DFT results

amorphous SiO2 with 4.1 OH per nm², reaction O-H* + ZnEt2 → O-ZnEt* + C2H6 (ZnEt2 = diethylzinc) at a full inhibitor layer of (dimethylamino)trimethylsilane (bound by SiMe3(NMe2) + H* → SiC3H9* + C2H7N; 2.8 per nm²), less one molecule per cell,, 1.45 nm² cell, gas at 10 Pa by transition-state theory on HSE06-D3(BJ)//r²SCAN+rVV10 (remark: not checked against measurements; one patch of a glass that a learned potential made; the slab has a lower form; with estimated vibrations) => E_a(from adsorbed state, 250 °C) in the Arrhenius rate law 0.86 eV, log10(k/s⁻¹) from the adsorbed state at 250 °C 3.8, log10 of the reverse rate constant in s⁻¹ at 250 °C -4.4, E_a,des of the gaseous product at 250 °C (Arrhenius) 0.30 eV, base-10 logarithm of the product desorption rate constant in s⁻¹ at 250 °C 11.6, log10 of the reaction probability per surface collision at 250 °C -6.8
bare W(110), reaction Hf(NMe2)4 → C8H23HfN4* + H* (by C-H scission; Hf(NMe2)4 = tetrakis(dimethylamido)hafnium) at a full inhibitor layer of acetic acid (bound by AcOH → C2H3O2* + ½ H2; 7.4 per nm²), less one molecule per cell,, 1.48 nm² cell, gas at 10 Pa by transition-state theory on r²SCAN+rVV10 (remark: not checked against measurements; with estimated vibrations) => E_a(from adsorbed state, 250 °C) in the Arrhenius rate law 2.00 eV, log10(ν / s⁻¹) of the reaction out of the adsorbed state at 250 °C 8.5, log10(k/s⁻¹) from the adsorbed state at 250 °C -10.7, log10 of the reaction probability per surface collision at 250 °C -25.8